First-principles data

An isolated sheet of ordered W0.5Mo0.5SeTe (space group Pm, monoclinic) (thickness 1 layer) was studied in optB88-vdW, where its VBM depth below vacuum equals 5.13 eV.
A neutral Se vacancy in Ga2SeS (space group P63mc) (under -1.5% of biaxial strain in the (0001) plane, 32-atom cell, from the pure elements) was studied in PBE+D3(BJ), where its E_f equals 2.40 eV.
Within PBE, Ga2AlAs3 (100) (space group I-4m2, tetragonal) (slab thickness = 8.1 Å) is found to have a specific surface energy of 0.61 J m-2.
Within PET-OMat-S (machine-learned potential), IrCoCdSi (space group P4mm, tetragonal) (remark: without LO-TO splitting) is found to have a highest Γ-point phonon frequency of 368 cm⁻¹.
Within SevenNet-0 (machine-learned potential), CoRh2Al3 (space group P-3m1, trigonal) is found to have a polycrystalline shear wave velocity of 2.317 km s⁻¹ and a θ_D from elastic constants of 331.9 K.
Si substituting for Sb in pyrargyrite (Ag3SbS3) (space group R3c) (1 in 4) was studied in PBE, where its calculated energy gap between occupied and unoccupied states equals 0.330 eV.
Sn2PtS3Se3 (space group Cm, monoclinic) was studied in LDA, where its calculated smallest direct gap equals 0.832 eV.
ordered Ba0.5Sr0.5PbO3 (space group Imm2, orthorhombic) was studied in LDA, where its average volume per atom equals 15.2 Å3/atom.
Neutral V_I (next to 3 Mg) in a sheet of CaMg2I6 (27 atoms per supercell) was studied in PBEsol, where its geometric thickness (center to center of the outermost atoms) equals 3.568 Å, its mean radial displacement of the defect's first coordination shell (positive outward) equals -0.028 Å and its largest atomic shift in the host crystal equals 0.197 Å.
Within PBE, Tl3NSeS2 (space group Cm, monoclinic) is found to have an E_f of 0.09 eV/atom.
Within SevenNet-l3i5+D3(BJ) (machine-learned potential), a sheet of VOF (space group Pmmn) (2 layers) is found to have a cleavage energy E_cl of 0.61 J m-2.
Within PBEsol, the (100) surface of Ti4CS (space group I-4m2) (8.9 Å film) is found to have a density of electronic states g(E) within roughly 0.2 eV on either side of the Fermi level of 0.775 states/eV per atom.
Within PBEsol, AgCu3O2 (110) (space group Cmce, orthorhombic) (slab thickness = 4.4 Å) (remark: doubtful: the cells may differ in a second way, such as a distortion that only some of them made, so their differences needn't come from the stated change) is found to have a VBM depth below vacuum of 5.15 eV.
Within PBE+D3(BJ), an isolated sheet of ZrTiSnSe6 (space group Cm, monoclinic) (thickness 1 layer) is found to have a VBM depth below vacuum of 5.57 eV.
Within revPBE+D3, a sheet of alpha-SnO (space group P4/nmm) (2 layers) is found to have an electron affinity χ of 3.24 eV. Experiment gives SnO (P4/nmm) an electron affinity of 3.8 eV (printed film about 4 nm thick, UPS).
In_Ga (next to 4 Ga and 8 Ta) in Ta2Ga3 (space group P4/m, tetragonal) (substituted fraction x = 1/18) was studied in PBE, where its length of lattice vector a equals 6.363 Å, its lattice parameter c equals 4.142 Å, its average bond length at the dopant site (12 nearest neighbors) equals 2.938 Å and its volume change per atom equals 1.202 %.